When the (100) surface of BaMg2Sn2 (space group P4/nmm) (7.3 Å film) is calculated with PBEsol, the near-Fermi-level density of states (DOS, window half-width ≈ 0.2 eV) is 0.426 states/eV per atom.
We ran r2SCAN+D3(BJ)-ATM on the (110) surface of Sr2MgZn (space group Fm-3m) (5.6 Å film) (remark: doubtful) and found that its near-Fermi-level density of states (DOS, window half-width ≈ 0.2 eV) is 0.710 states/eV per atom.
When CaRu2GeAs (space group No. 107) is calculated with r2SCAN, the near-Fermi-level density of states (DOS, window half-width ≈ 0.2 eV) is 0.513 states/eV per atom.
We ran r2SCAN on the CoNi2Cu5(11-20) surface (space group No. 160) (3.7 Å film) (remark: doubtful) and found that its near-Fermi-level density of states (DOS, window half-width ≈ 0.2 eV) is 0.488 states/eV per atom.
When the Zr5Fe4Rh(101) surface (space group No. 123) (6.2 Å film) is calculated with r2SCAN, the near-Fermi-level density of states (DOS, window half-width ≈ 0.2 eV) is 0.776 states/eV per atom, the near-EF spin polarization is -24.69 % and the maximum local spin moment is 2.619 μ_B.
When the U2Co2Al(100) surface (space group No. 127) (14.0 Å film) is calculated with GAM (remark: doubtful), the near-Fermi-level density of states (DOS, window half-width ≈ 0.2 eV) is 1.972 states/eV per atom, the near-EF spin polarization is 59.02 % and the maximum local spin moment is 2.874 μ_B.
We ran LDA on the (110) surface of TiPtAu (space group I4mm) (11.8 Å film) and found that its near-Fermi-level density of states (DOS, window half-width ≈ 0.2 eV) is 0.592 states/eV per atom.
When the Ti2TaNb8(100) surface (space group No. 12) (11.6 Å film) is calculated with HISS, the near-Fermi-level density of states (DOS, window half-width ≈ 0.2 eV) is 0.922 states/eV per atom.
We ran PBEsol on the ScFeCo2Sb2(100) surface (space group No. 31) (8.3 Å film) and found that its near-Fermi-level density of states (DOS, window half-width ≈ 0.2 eV) is 0.605 states/eV per atom, its near-EF spin polarization is 4.28 % and its maximum local spin moment is 2.577 μ_B.
We ran mTASK on the (110) surface of BaSrIn (space group F-43m) (8.6 Å film) (remark: doubtful: the run may have ended in a false, metastable or unconverged electronic or spin state) and found that its near-Fermi-level density of states (DOS, window half-width ≈ 0.2 eV) is 1.400 states/eV per atom.
We ran r2SCAN on the HfV2B6(10-10) surface (space group No. 191) (13.7 Å film) and found that its near-Fermi-level density of states (DOS, window half-width ≈ 0.2 eV) is 0.358 states/eV per atom.
We ran PBEsol on the (001) surface of V3W (space group Cmcm) (6.4 Å film) and found that its near-Fermi-level density of states (DOS, window half-width ≈ 0.2 eV) is 1.493 states/eV per atom.
When the Rh2Ge(100) surface (space group No. 62) (10.8 Å film) is calculated with SOGGA, the near-Fermi-level density of states (DOS, window half-width ≈ 0.2 eV) is 0.893 states/eV per atom.
We ran r2SCAN+D3(BJ)-ATM on CaAg2In (space group No. 225) and found that its near-Fermi-level density of states (DOS, window half-width ≈ 0.2 eV) is 0.412 states/eV per atom and its average Fermi velocity is 8.420 10⁵ m/s.
When the (110) surface of NbAu (space group P4/mmm) (12.0 Å film) is calculated with rev-vdW-DF2, the near-Fermi-level density of states (DOS, window half-width ≈ 0.2 eV) is 0.992 states/eV per atom.
When the Hf2TiSi2(101) surface (space group No. 127) (11.3 Å film) is calculated with r2SCAN, the near-Fermi-level density of states (DOS, window half-width ≈ 0.2 eV) is 0.804 states/eV per atom.